{"compound": "amorphous In-Ga-Zn oxide (In:Ga:Zn = 3:1:2)", "system": "Zn atom (bonded to 4 O; 3.66 Å from the defect) at an O vacancy holding one H (charge +1; as H on metal; the missing O was bonded to 1 In, 1 Ga and 2 Zn; nearest metals Ga at 1.7 Å, In at 2.2 Å, Zn at 2.9 Å, Zn at 3.0 Å and Zn at 3.0 Å)", "method": "HSE06 on r2SCAN geometries", "remark": "such values missed their lab check; a learned potential made the glass; includes a lasting rearrangement of the glass", "⁶⁷Zn C_Q [MHz]": 17.8}
{"compound": "amorphous InGaZnO4", "system": "Zn atom (bonded to 4 O; 2.53 Å from the defect) at interstitial H (charge -1; as a hydroxyl; nearest metals In at 2.4 Å, Zn at 2.5 Å, Ga at 2.6 Å, Zn at 2.9 Å and In at 3.0 Å)", "method": "r2SCAN meta-GGA", "remark": "such values missed their lab check; a learned potential made the glass; the structure isn't a minimum in HSE06; it may ionize in a larger cell; metals trap two of the electrons, and in HSE06 such forms are almost never as stable as charge +1", "⁶⁷Zn C_Q [MHz]": 21.2, "quadrupolar asymmetry parameter ηQ": 0.39}
{"compound": "amorphous indium gallium zinc oxide with an atomic ratio of In:Ga:Zn = 1:3:2", "system": "Zn atom (bonded to 4 O at 1.92 to 2.08 Å), sample 2, generated by quenching, no defect introduced", "method": "HSE06 on r2SCAN geometries", "remark": "such values missed their lab check; a learned potential made the glass", "⁶⁷Zn C_Q [MHz]": 23.5}
{"compound": "a-InZnO (In:Zn = 1:1)", "system": "Zn atom (bonded to 5 O; to 4 O without the defect; 3.75 Å from the defect) at interstitial H (charge -1; as H on metal; nearest metals In at 1.8 Å, Zn at 1.9 Å, In at 2.5 Å, In at 2.8 Å and Zn at 2.8 Å)", "method": "r2SCAN meta-GGA", "remark": "such values missed their lab check; a learned potential made the glass; usually not the lowest form at this charge", "⁶⁷Zn C_Q [MHz]": -13.8, "quadrupolar asymmetry parameter ηQ": 0.46}
{"compound": "a-GaZnO (Ga:Zn = 1:5)", "system": "Zn atom (bonded to 3 O; 3.89 Å from the defect) at an O vacancy holding one H (charge +1; as H on metal; the missing O was bonded to 4 Zn; nearest metals Zn at 1.7 Å, Zn at 2.1 Å, Zn at 2.7 Å, Zn at 2.7 Å and Ga at 3.2 Å)", "method": "r2SCAN meta-GGA", "remark": "such values missed their lab check; a learned potential made the glass", "⁶⁷Zn C_Q [MHz]": 51.9, "quadrupolar asymmetry parameter ηQ": 0.31}
{"compound": "amorphous In-Ga-Zn oxide (In:Ga:Zn = 1:2:1)", "system": "Zn atom (neighbours O at 1.91, 1.94 and 2.18 Å; H at 1.61 Å; nearest metal Ga at 3.14 Å; 1.61 Å from the defect) at interstitial H (charge -1; as H on metal; nearest metals Zn at 1.6 Å, In at 1.9 Å, Ga at 2.8 Å, In at 2.9 Å and In at 2.9 Å)", "method": "LAK on r2SCAN geometries", "remark": "such values missed their lab check; a learned potential made the glass; usually not the lowest form at this charge", "⁶⁷Zn C_Q [MHz]": 24.8, "quadrupolar asymmetry parameter ηQ": 0.33}
{"compound": "amorphous indium gallium zinc oxide with an atomic ratio of In:Ga:Zn = 1:1:4", "system": "Zn atom (bonded to 4 O at 1.94 to 1.99 Å) (the lower in coupling of 2 such), sample 3, generated by quenching, no defect introduced", "method": "LAK on r2SCAN geometries", "remark": "such values missed their lab check; a learned potential made the glass; the sign means little, as η is near 1", "⁶⁷Zn C_Q [MHz]": 12.1}
{"compound": "amorphous indium gallium zinc oxide with an atomic ratio of In:Ga:Zn = 5:1:3", "system": "Zn atom (bonded to 4 O; 3.76 Å from the defect) at an O vacancy (charge +2; the missing O was bonded to 3 In and 1 Ga; nearest metals In at 2.3 Å, In at 2.3 Å, Ga at 2.5 Å, In at 2.6 Å and In at 3.4 Å)", "method": "LAK on r2SCAN geometries", "remark": "such values missed their lab check; a learned potential made the glass", "⁶⁷Zn C_Q [MHz]": -25.9}
{"compound": "amorphous In-Zn oxide (In:Zn = 1:2)", "system": "Zn atom (bonded to 4 O; 3.60 Å from the defect) (the higher in coupling of 2 such) at an O vacancy holding one H (charge -1; as H on metal; the missing O was bonded to 1 In and 3 Zn; nearest metals In at 1.9 Å, Zn at 1.9 Å, Zn at 2.3 Å, Zn at 2.4 Å and Zn at 3.6 Å)", "method": "HSE06 on r2SCAN geometries", "remark": "such values missed their lab check; a learned potential made the glass; it may ionize in a larger cell; metals trap two of the electrons, and in HSE06 such forms are almost never as stable as charge +1", "⁶⁷Zn C_Q [MHz]": 29.9}
{"compound": "amorphous indium gallium zinc oxide with an atomic ratio of In:Ga:Zn = 2:1:2", "system": "Zn atom (bonded to 5 O at 1.96 to 2.49 Å), sample 4, generated by quenching, no defect introduced", "method": "LAK on r2SCAN geometries", "remark": "such values missed their lab check; a learned potential made the glass", "⁶⁷Zn C_Q [MHz]": -20.1}
{"compound": "a-GaZnO (Ga:Zn = 1:2)", "system": "Zn atom (bonded to 4 O; 2.21 Å from the defect) at an O vacancy (charge +2; the missing O was bonded to 4 Zn; nearest metals Zn at 2.2 Å, Zn at 2.6 Å, Zn at 3.0 Å, Ga at 3.1 Å and Zn at 3.2 Å)", "method": "LAK on r2SCAN geometries", "remark": "such values missed their lab check; a learned potential made the glass", "⁶⁷Zn C_Q [MHz]": -20.8}
{"compound": "a-InZnO (In:Zn = 1:3)", "system": "Zn atom (bonded to 4 O; 3.67 Å from the defect) at an O vacancy holding one H (charge +1; as H on metal; the missing O was bonded to 1 In and 3 Zn; nearest metals Zn at 1.7 Å, In at 2.1 Å, Zn at 2.2 Å, Zn at 2.5 Å and Zn at 3.1 Å)", "method": "HSE06 on r2SCAN geometries", "remark": "such values missed their lab check; a learned potential made the glass", "⁶⁷Zn C_Q [MHz]": 24.2}